Computed values

## NbO$_2$ in C2/m
r²SCAN+rVV10 results
calculated band gap: 0.00 eV
observed: NbO2 (I41/a): band gap = 0.88 eV

## GaAlNAs in Pmm2
r²SCAN+rVV10 results
calculated band gap: 0.00 eV

## ordered In$_{0.5}$Sc$_{0.5}$N in P-4m2
DFT (PBE) results
calculated band gap: 1.26 eV

## Al2Ga3P5 in R3m
DFT (PBE) results
calculated band gap: 1.57 eV